Calculated properties

According to r²SCAN+rVV10, Cu2Te5I2 [No. 164] has a magnetic moment per atom of 0.0 μB per atom.
According to r2SCAN meta-GGA, Ir2Pt3Ga [No. 12] has a magnetic moment per atom of 0.0 μB per atom.
At the r²SCAN+D4 level, cubic yttrium hydride oxide [No. 216] shows a magnetic moment per atom of 0.0 μB per atom.
At the r2SCAN meta-GGA level, PbTiO4 [No. 14] shows a magnetic moment per atom of 0.0 μB per atom.
At the r2SCAN meta-GGA level, Y3Pd5 [No. 63] shows a magnetic moment per atom of 0.0 μB per atom.
At the r²SCAN+rVV10 level, CuSe (cupric selenide) [No. 164] shows a magnetic moment per atom of 0.0 μB per atom.
According to r²SCAN+rVV10, CdUO4 [Cmmm] has a magnetic moment per atom of 0.0 μB per atom.
At the r²SCAN+rVV10 level, Rb2Yb5Si12 [No. 71] shows a magnetic moment per atom of 0.0 μB per atom.
According to r²SCAN+rVV10, BiIO6 [No. 148] has a magnetic moment per atom of 0.0 μB per atom.
According to r2SCAN meta-GGA, Rb2Pt3Tl5 [No. 166] has a magnetic moment per atom of 0.0 μB per atom.
According to rev-vdW-DF2, ordered GeSe0.5S0.5 [No. 11] has a magnetic moment per atom of 0.0 μB per atom.
At the r²SCAN+rVV10 level, NaInBr2 [R-3m] shows a magnetic moment per atom of 0.0 μB per atom.
At the r2SCAN meta-GGA level, B20 iron monogermanide [No. 198] shows a magnetic moment per atom of 0.0 μB per atom. Experiment gives FeGe (P213) a saturation moment per atom of 0.5 μB (B20, bulk, field-saturated helimagnet).
According to r²SCAN+rVV10, Ca2ScNbSb2 [No. 115] has a magnetic moment per atom of 0.0 μB per atom.
At the r2SCAN meta-GGA level, Re2Os2Ir [Cmcm] shows a magnetic moment per atom of 0.0 μB per atom.
According to r2SCAN meta-GGA, RbScMo2O8 [P-3m1] has a magnetic moment per atom of 0.0 μB per atom.
At the r2SCAN meta-GGA level, ZrVAs [No. 189] shows a magnetic moment per atom of 0.5 μB per atom.
According to r²SCAN+rVV10, Na2PdAs2 [No. 63] has a magnetic moment per atom of 0.0 μB per atom.
According to DFT (PBE), YCo3 [No. 166] has a magnetic moment per atom of 0.9 μB per atom. In the lab, it shows a saturation moment per atom of 0.38 μB (crystalline, average Co moment).
At the r2SCAN meta-GGA level, Gd3Pt [Pnma] (remark: the magnetic order is undecided) shows a magnetic moment per atom of 6.0 μB per atom.
According to r²SCAN+rVV10, Ac2OsGa [No. 59] has a magnetic moment per atom of 0.0 μB per atom.
According to r²SCAN+rVV10, ZrTaTe4 [No. 12] has a magnetic moment per atom of 0.0 μB per atom.
At the r2SCAN meta-GGA level, MgTiIr2Sb2 [P-4m2] shows a magnetic moment per atom of 0.0 μB per atom.
At the r2SCAN meta-GGA level, Ca2MgGe2 [No. 127] shows a magnetic moment per atom of 0.1 μB per atom.